{"compound": "freestanding Hf0.5Zr0.5O2 membrane with (111) faces and 5 cation layers, derived from the polar oIII polymorph (Pca2_1)", "system": "polar axis c, Hf and Zr in alternate planes, with 1 × (O replaced by N on the positive face and H⁺ added on the negative face) per 45 Å² cell", "method": "PBEsol on r2SCAN+rVV10 geometries", "remark": "not checked against measurements", "surface energy γ (mean of both faces, relative to the crystal and free NH3 and H2O at 0 K) [J/m²]": 1.47, "energy with respect to the bulk monoclinic (P21/c) phase and isolated NH3 and H2O molecules at 0 K [meV per cation]": 470.9, "E_rel of the parent crystal (reference: bulk monoclinic P21/c) [meV per cation]": 55.2, "ΔE per added surface charge pair vs. the bare slab (NH3 consumed, H2O released, ΔE < 0 is favorable) [eV]": 0.664}
{"compound": "CoSi2", "system": "(223) surface, unreconstructed fluorite lattice, miscut from (111), terraces capped by a whole Si-Co-Si triple layer, third most favourable edge in PBEsol with chemical potentials halfway between their limits, 4-coordinate Co as the most undercoordinated atom, 1 Si atom missing per repeat compared with the bulk and terraces", "method": "r2SCAN+rVV10 on rescaled PBEsol geometries", "remark": "not checked against measurements", "surface energy γ (chemical potentials midway between the pure elements' limits) [J/m²]": 2.35}
{"compound": "6-cation-layer free-standing (10-10) slab of hexagonal wurtzite AlN (P63mc)", "system": "ε_xx = ε_yy = -2%, clean slab", "method": "PBEsol on r2SCAN+rVV10 geometries", "remark": "not checked against measurements", "surface energy γ (mean of both faces, relative to the equally strained crystal) [J/m²]": 2.52, "energy relative to the bulk wurtzite (P63mc) phase without strain [meV per cation]": 417.4, "energy of the equally strained crystal that it was cut from relative to the bulk wurtzite (P63mc) phase without strain [meV per cation]": 28.8, "absolute electrostatic potential energy difference between the vacuum regions on either side of the slab [eV]": 0.00}
{"compound": "slab model of the tetragonal HfO2 (001) surface (P42/nmc, free-standing, 6 cation layers)", "system": "indexing cell 3.6 × 3.6 × 5.2 Å, biaxial strain: -3%, adsorbates: none", "method": "r2SCAN+rVV10", "remark": "not checked against measurements", "surface energy γ (mean of both faces, relative to the equally strained crystal) [J/m²]": 1.68, "ΔE vs. unstrained bulk m-phase (P21/c) [meV per cation]": 670.0, "total energy of the uncleaved crystal at matching strain relative to that of undeformed monoclinic bulk (space group P21/c) [meV per cation]": 251.5, "absolute electrostatic potential energy difference between the vacuum regions on either side of the slab [eV]": 0.00}